CdZnSe2 [R3m] was studied in PET-OMAD-S (machine-learned potential) (remark: without LO-TO splitting), where its highest zone-center phonon equals 210 cm⁻¹.
trigonal ZrSiC$_2$ [P3m1] was studied in PBEsol, where its elastic constant C13 equals 132.0 GPa, its elastic constant C33 equals 226.4 GPa, its elastic constant C44 equals 32.36 GPa, its Poisson's ratio (Hill average) equals 0.357, its longitudinal speed of sound in a polycrystal equals 7.200 km/s and its transverse speed of sound in a polycrystal equals 3.394 km/s.
In experiments on NaNO2 (Imm2), the optical gap is 3.14 eV (293 K). Within GLLB-SC, orthorhombic NaNO$_2$ [Imm2] is found to have a calculated smallest direct gap of 4.616 eV.
Within PBEsol, tetragonal TaMo$_5$Pt$_2$ [P-4m2] is found to have a volume of 15.5 Å³ per atom.